Calculated properties

gas-phase dissociative electron attachment e⁻ + BCl2(OtBu) → BCl(OtBu)⁻ (as loosely held pieces) + Cl
functional: CCSD(T)//ωB97X-D3(BJ)
remark: not checked against measurements
thermodynamic threshold (T = 0 K): 3.70 eV

the reaction Al(acac)Cl* → Al(acac)* + Cl* on Al/Cu-terminated η2-CuAl(001) (axes b < c < a), acac: acetylacetonate
functional: RPBE//rev-vdW-DF2
remark: this method puts whole depositions too far uphill
energy change of the surface reaction, each species adsorbed on its own: 0.64 eV

reconstructed variant of OH-bearing amorphous SiO$_{2}$, recoil ejection of Si(OH) from the surface, 1.45 nm² cell, 0 K, one simulation of a 25.65 eV kick along the outward normal to the whole Si(OH) unit, which is anchored by 3 Si-O bonds and whose Si sits 1.69 Å below the top atom
functional: r2SCAN molecular dynamics
remark: a learned potential made the glass
spin magnetic moment within the atom-centered spheres of the Si(OH) at 55.2 fs into the trajectory: 0.01 μB
spin magnetic moment within the atom-centered spheres of the Si(OH) at 66.03 fs into the trajectory: 0.00 μB
spin magnetic moment within the atom-centered spheres of the Si(OH) at 80.16 fs into the trajectory: 0.19 μB

fluorinated (110)-oriented rutile SnO$_{2}$ with a surface fluorine concentration of 9.3 atoms nm⁻², reaction Sn* + 4 F* + 2 Hdmae(g) → Sn vacancy + SnF2(dmae)2(g) + 2 HF(g) (dmae = 2-dimethylaminoethoxide) at a top Sn atom (originally bonded to 5 O and 1 F), surface unit cell of 1.29 nm²
functional: ωB97M-V//r2SCAN+rVV10
remark: r2SCAN+rVV10 missed its lab check on which materials etch; sensitive to the slab's thickness
ΔE$_{rxn}$ per atom removed (overall reaction): 4.69 eV

clean adatom-bearing Si(111)-2×2, band of the Si-H stretch of SiH bonded to three Si (one mode per cell) at the reacting site after the step SiH2Cl2(g) → SiHCl2* + H* (at an adatom and the nearest rest atom (bare Si and bare Si)), 1.5 nm² supercell
functional: rev-vdW-DF2
remark: the product may have lower forms
mean bond length ⟨r⟩ of the stretching bonds: 1.506 Å

clean (110) face of InAs, neutral Bi atom on As's site, surface cell area 1.57 nm²
functional: r2SCAN+rVV10
mean bond distance from Bi in the top atomic layer to neighbouring host atoms: 2.88 Å
average bismuth–host bond length (bismuth in the second atomic layer): 2.84 Å
mean Bi–host bond distance with Bi in the 3rd atomic layer: 2.85 Å
⟨d(Bi–host)⟩, layer 4: 2.82 Å
d$_{avg}$ of the Bi–host bonds with Bi in atomic layer 6: 2.82 Å

gaseous Zr(tBu)(OMe)3⁺, doublet, cation of: (tert-butyl)trimethoxozirconium
functional: ωB97X-D3(BJ)
stockholder (Hirshfeld) charge on Zr: 0.86 e
Hirshfeld charge of the tBu ligand: 0.49 e
Hirshfeld q(OMe) per ligand: -0.12 e
spin population (Hirshfeld) of the zirconium atom: 0.16
Hirshfeld spin population on the tert-butyl ligand: 0.83
Hirshfeld spin population of each OMe group: 0.01

the reaction Al(CH3)2Cl* → Al(CH3)2* + Cl* on Al/Ni-terminated NiAl(110) precovered with 22.4 Ni per nm², 0.94 nm² cell
functional: r2SCAN+rVV10//rev-vdW-DF2
remark: the same calculation in rev-vdW-DF2 missed its lab check on clean surfaces' barriers; may include the slab's own magnetism; an adsorbed state may be short-lived; the surface itself rearranges; the layer rearranges into a lower form than its reference; the layer rearranges into a higher form than its reference, and a lower one may exist
reverse activation barrier from the separately adsorbed products: 0.28 eV

amorphous In-Zn oxide (In:Zn = 1:1), O vacancy (charge 0)
functional: r2SCAN
remark: not checked against measurements; a learned potential made the glass; with the core hole its sign may differ; some sites may ionize in a larger cell; some sites aren't minima in HSE06; some sites include a lasting rearrangement of the glass
initial-state O 1s binding energy shift (averaged over O atoms within 4 Å of the defect, relative to the same atoms in the defect-free structure, mean of 25 sites): 0.03 eV
initial-state O 1s core-electron binding energy shift (ΔCEBE) from the same atoms in the defect-free host, averaged over O within 4 Å of the defect, minimum of 25 sites sampled: -0.14 eV
initial-state O 1s core-electron binding energy shift (ΔCEBE) from the same atoms in the defect-free host, averaged over O within 4 Å of the defect, maximum of 25 sites sampled: 0.18 eV
O 1s initial-state core-level shift, 1σ across 25 sites, per-site mean over O within 4 Å of the defect, relative to the same atoms without the defect: 0.07 eV

InAlP$_{2}$ (P-4m2) doped with cadmium to 6.8×10²⁰ cm⁻³ (6.25% of the aluminum sites), chemically ordered alloy, periodic neutral impurities, r2SCAN lattice of the undoped host, spin-orbit coupling neglected
functional: TASK on r2SCAN geometries
remark: the same calculation in HSE06 missed its lab check; the band edge that is followed isn't the host's outermost in this method
calculated ΔE$_{g}$ on doping (host-like band edges): -0.021 eV

t-phase ZrO$_{2}$ (space group P42/nmc) with 3.12 cation% Ca and 3.12 cation% W, relaxed lattice parameters and positions (zero stress), one Zr$_{30}$CaWO$_{64}$ SQS, no configurational averaging
functional: PBEsol
remark: not checked against measurements
smallest pseudocubic lattice constant: 5.075 Å
intermediate pseudocubic lattice constant: 5.086 Å
long-axis lattice parameter of the pseudocubic cell: 5.178 Å

pentatitanium trisilicide (P6$_{3}$/mcm, #193), B hopping between interstitial positions
functional: r2SCAN+rVV10 on rescaled r2SCAN geometries
remark: not checked against measurements
3D migration energy barrier E$_{m}$ without zero-point correction: 3.35 eV
migration energy E$_{m}$ for three-dimensional diffusion including r2SCAN ZPE: 3.31 eV